First-principles data

* UPt (space group Cmcm), (010) surface: r2SCAN γ_surf 1.1 J m⁻²
* LiAu3Ga3 (space group R3m): r2SCAN net magnetization 0.0 μB per atom